Calculated properties

1. TaNbNiSi2 [Cm]: DFT (PBEsol) bulk modulus K 223 GPa
2. Hf2ZrNbN4(11-20) [R-3m], 6.3 Å thin film: r2SCAN+D3(BJ) surface energy 3.12 J m⁻²
3. Ti3GaC [Cmmm], neutral Ti antisite on the Ga site (Ti_Ga), 30-atom supercell: DFT (r2SCAN) DOS within ~0.4 eV of E_F 0.659 states/eV per atom
4. La2Rh4GaSn3 [C222], substitutional Bi impurity at the Sn site (Bi_Sn) (4-fold site), 1 of 9 replaced: DFT (PBEsol) DOS within ~0.4 eV of E_F 0.671 states/eV per atom
5. Ta2NbSb [P4_2/mmc], neutral Nb antisite on the Ta site (Nb_Ta), pure-element reservoirs, 32-atom supercell: r2SCAN+SOC (remark: doubtful: it includes the strain energy of another functional's geometry) formation energy -0.26 eV
6. ordered Zr0.25Ti0.75N [I4/mmm], substitutional C impurity at the N site (C_N) (next to 4 Ti and 2 Zr), 1 of 16 replaced: DFT (LDA) DOS within ~0.4 eV of E_F 0.411 states/eV per atom
7. Ti2InS [R-3m]: DFT (r2SCAN) formation enthalpy -0.88 eV atom⁻¹
8. ordered NaGa0.5Al0.5O2 [I-4]: MACE-MPA-0 (machine-learned potential) bulk modulus K 74 GPa
9. K2NaGaAs2, (010) film, about 7 Å thick: HISS VBM depth below vacuum 2.51 eV
10. Cu2SnCl6 [R3], substitutional O impurity at the Cl site (O_Cl) (site 2 of 2), 1 of 24 replaced: HSE06+D3(BJ) calculated energy gap between occupied and unoccupied states 1.735 eV, cell spin magnetic moment 1 μB, maximum spin magnetic moment on a single atom 0.598 μB
11. ordered W0.4Mo0.6S0.4Se1.6, substitutional Al impurity at the Mo site (Al_Mo) (site 3 of 3) in a sheet, 1 of 6 replaced: hybrid DFT (HSE06) (remark: doubtful: the run may have ended in a false, metastable or unconverged electronic or spin state) conduction band minimum below the vacuum level 5.25 eV
12. monoclinic V6C5 [C2/m], neutral C vacancy (Vac_C) (site 3 of 3), 33-atom host supercell, C-rich regime: DFT (LDA) (remark: doubtful: it includes the strain energy of another functional's geometry) formation energy 1.75 eV
13. LaY4Au5 [P4/mmm]: hybrid DFT (HSE06) DOS within ~0.2 eV of E_F 0.513 states/eV per atom
14. Ta2Nb2Ru [I4/mmm], substitutional Sc impurity at the Ta site (Sc_Ta), 1 of 10 replaced: MACE-MPA-0 (machine-learned potential) substitution energy 0.12 eV
15. RhBr3 [C2/m], free-standing 2D crystal, 4 ML: rVV10 hole effective mass (harmonic mean over directions) 1.531 m₀
16. NaInGe [F-43m], neutral Ge interstitial, 24-atom cell: r2SCAN+SOC DOS within ~0.4 eV of E_F 0.198 states/eV per atom